Ge–N hydrolysis step in wet etching of surface-oxidized germanium nitride by pure water (GeF3-NHGe(OH)3 cluster), 3 further explicit waters, in pure water, associative path
functional: B3LYP-D4/C-PCM
remark: this method missed its lab check
Gibbs free energy increase at 25 °C between the two points that define the ωB97M-V barrier: 43.9 kJ mol⁻¹

alpha-aluminium oxide (space group No. 167), niobium replacing aluminum, charge 0, spin 1, about C3 symmetry, nucleus: Nb with 6 O at 2.04 to 2.13 Å, part of the defect and with the most spin
functional: HSE06 hybrid DFT
remark: transition-metal guests' couplings missed their lab check; much of the isotropic part may be the PAW potential's error; the PAW potential put a test molecule's isotropic part far off; the orbital term is left out, and may be large
isotropic HFCC of niobium-93: -258 MHz

freestanding Hf0.5Zr0.5O2 membrane with (001) faces and 4 cation layers, derived from the polar oIII polymorph (Pca2_1), polar axis c, Hf and Zr in alternate planes, with 2 H2O taken up on each face per 26 Å² cell
functional: LDA on r2SCAN+rVV10 geometries
remark: not checked against measurements; includes the effect of the field from its faces' net charge; it may have no barrier to the lower form; only metastable
slab energy in excess of the bulk crystal and free H2O at 0 K, divided by the total area of both surfaces: -0.367 J/m^2
relative energy (references: bulk monoclinic P21/c and free H2O, 0 K): -107.4 meV per cation

elementary step CoCl2* → CoCl* + Cl* on CoSi(100) (Co/Si termination, N(CH3)2 precoverage 3.4 nm⁻²), 1.17 nm² cell
functional: RPBE//rev-vdW-DF2
remark: this method puts whole depositions too far uphill
ΔE_rxn (species adsorbed separately): -0.73 eV

OsAl (space group Pm-3m), Ta migration by the vacancy mechanism, starting from Ta on Os's site and a vacancy of Os, whose lowest pair has Ta moved to Al's site
functional: RPBE on r2SCAN geometries
remark: not checked against measurements; an upper bound; activation energies built on it missed their lab check
migration barrier in all three dimensions: 3.36 eV
peak energy of the highest impurity–vacancy exchange step, measured from the most strongly bound impurity–vacancy pair: 2.23 eV

MgZnO2 (Pmc21) with 6.25% of the Mg sites occupied by Zr (1.3×10²¹ cm⁻³), ordered alloy, periodic array of neutral dopants, at the undoped r2SCAN lattice, no spin-orbit coupling
functional: HSE06 on r2SCAN geometries
remark: not checked against measurements
EF − EC (rigid-band approximation, undoped host at the same electron concentration): 1.589 eV
density of states at the Fermi energy for a rigid-band model of the pristine host with equal electron density: 3.3e+21 per eV per cm³

gas-phase addition MoO2(acac)2 + SiH2Cl2 → MoO(SiH2ClO)(acac)2Cl, acac: acetylacetonate
functional: PW6B95-D3(BJ)//ωB97X-D3(BJ) (ωB97X-V for some structures)
remark: not checked against measurements
ΔHr(T = 298 K): -11.3 kJ mol⁻¹

the reaction N2O* → NO* + N* on Ir(111) precovered with 2.9 PF3 per nm², 1.03 nm² cell
functional: harmonic transition-state theory on r2SCAN+rVV10//rev-vdW-DF2
remark: the same calculation in rev-vdW-DF2 missed its lab check on clean surfaces' barriers; the barrier may be too high, as the path starts above the reactants' lowest state; the saddle has no imaginary mode on a rigid slab; an earlier saddle may be higher
base-10 logarithm of the forward reaction rate constant in s⁻¹ at 200 °C: 7.3
base-10 logarithm of the forward reaction rate constant in s⁻¹ at 300 °C: 8.3
base-10 logarithm of the forward reaction rate constant in s⁻¹ at 400 °C: 9.0
base-10 logarithm of the per-site reverse rate constant in s⁻¹ at 300 °C and unit coverages: -1.9
log10 of the reactive sticking probability at 300 °C, assuming no blocking by the layer: -1.0